We ran r2SCAN+rVV10 on C12H8Br2FeN4 (space group Pnnm) and found that its hull distance is 290 meV atom⁻¹, its crystal binding energy relative to isolated atoms is 5.11 eV atom⁻¹ and its D_calc is 2.06 g/cm^3.